Computed values

PBEsol run on La₂CrCu₃P₄ [No. 115] finished: formation energy = -0.71 eV/atom
PBE run on Zr2Fe8Co13B6 [Fm-3m] finished: net magnetic moment = 1.00 μB/atom
PBEsol run on HfFe₂Ge [No. 225] finished: longitudinal speed of sound in a polycrystal = 5.641 km/s, transverse speed of sound in a polycrystal = 3.135 km/s, elastic Debye temperature = 443.9 K
HSE06 run on BeMg₃TeS₃ [No. 38] finished: onset of strong absorption (10 per μm) = 4.709 eV, reflectance at 589 nm = 13.86 %, refractive index at 589 nm = 2.186, extinction coefficient at 589 nm = 0.000, refractive index at 193 nm = 2.894, extinction coefficient at 193 nm = 1.284
MS2 run on BaMoV2O8 [P-3m1] (remark: doubtful: it includes the strain energy of another functional's geometry) finished: formation energy = -2.41 eV/atom
HSE06 run on BeHgZn₂S₃Se [No. 8] finished: computed band gap = 2.15 eV
r2SCAN run on Ba₃Mg₂Cu₂As₄ [No. 164], at the lattice parameters of Ba₃Mg₂Cu₂Sb₄ finished: computed smallest direct gap = 0.227 eV
PET-OMat-S (machine-learned potential) run on NbW₂Al [No. 141] finished: formation energy = 0.13 eV/atom
PBEsol run on Pt₄Ag₃ [No. 146] finished: volume = 15.6 Å³/atom
PBEsol run on Ti₄FeZn [No. 123] finished: formation energy = -0.24 eV/atom
HSE06 run on CrCo₂ [No. 63], ε_biax = +2% in the (001) plane finished: volume = 10.3 Å³/atom
PET-OMAD-S (machine-learned potential) run on Hf₂GaC [No. 160] finished: lowest optical phonon at the zone centre (negative if imaginary) = 94.02 cm⁻¹
mBEEF run on ScHfNO2 [I212121], -1% biaxial strain in the (001) plane finished: hole mass (harmonic mean over directions) = 0.954 m_e
HSE06 run on ZrIrAs [P-43m] (remark: doubtful: it includes the strain energy of another functional's geometry) finished: energy relative to the F-43m order = 484.3 meV/atom
r2SCAN run on PbZrTi2O7 [P21/m] finished: computed smallest direct gap = 2.781 eV
r2SCAN run on MgHg₃Se₂Te₂ [No. 35] finished: volume = 31.8 Å³/atom
r2SCAN+D3(BJ)-ATM run on Cs2CaZn2S4 [C2/m], -1% uniaxial strain along [010] (remark: doubtful) finished: hole mass (harmonic mean over directions) = 0.860 m_e
PET-OMAD-S (machine-learned potential) run on BaPt₃Cu₂ [No. 191], uniaxial [0001] strain of +1.2% finished: energy relative to the unstrained cell = 1.373 meV/atom, uniaxial stress, positive in tension = 2.051 GPa
GLLB-SC run on BaHfSb₂O₈ [No. 12], ε_biax = -0.75% in the (001) plane finished: computed band gap = 5.49 eV
GFN1-xTB (tight binding) run on SiN2 [Pa-3], -2.4% biaxial strain in the (001) plane (remark: doubtful) finished: mean electron effective mass = 1.78 m_e
r2SCAN run on Hf₂O₃ [No. 12], uniaxial [010] strain of -0.75% finished: volume = 12.8 Å³/atom
PET-OMat-S (machine-learned potential) run on BaSrIrZn₆ [No. 156] (remark: doubtful: it relaxed to a cell whose proportions differ from the given one's by over 8%) finished: formation energy = -0.20 eV/atom
HISS run on Mn6ZnSn [Pm] finished: computed band gap = 0.00 eV
r2SCAN run on TiNb₁₁ [No. 65], uniaxial [100] strain of -3% finished: computed band gap = 0.00 eV
PBEsol run on Pd₄Ag₃Sn₂ [No. 12] finished: formation energy = -0.34 eV/atom
LDA run on SnMg2F6 [P-62m], -0.5% uniaxial strain along [0001] finished: computed band gap = 3.64 eV
PBEsol+SOC run on RuNi₂Pt₂Pd [No. 123] finished: density of states within about 0.2 eV of the Fermi level = 1.502 states/eV per atom, largest spin moment on one atom = 0.514 μB, largest orbital moment on one atom, in size = 0.060 μB
SG4 run on Cu3Rh [P63/mmc] finished: volume = 12.0 Å³/atom
PBEsol run on Ta₅Mn₃ [No. 123], uniaxial [001] strain of +1.5% finished: density of states within about 0.2 eV of the Fermi level = 0.376 states/eV per atom, energy relative to the unstrained cell = 2.878 meV/atom, uniaxial stress, positive in tension = 4.203 GPa
r2SCAN run on In₄AlP₄Sb [No. 160], uniaxial [0001] strain of +0.5% finished: lattice constant a = 4.192 Å, lattice constant c = 52.02 Å, density = 4.605 g/cm³, mean distance to the nearest neighbour = 2.534 Å, shortest distance from P to its first shell of neighbours = 2.364 Å, longest distance from P to its first shell of neighbours = 2.567 Å
r2SCAN run on V₄AuAlGe₂ [No. 187] finished: volume = 14.6 Å³/atom
HSE06 run on FeCoPd₄Ni₁₀ [No. 12], uniaxial [010] strain of -1% finished: density of states within about 0.4 eV of the Fermi level = 0.347 states/eV per atom, spin polarisation near the Fermi level = -42.63 %, largest spin moment on one atom = 3.361 μB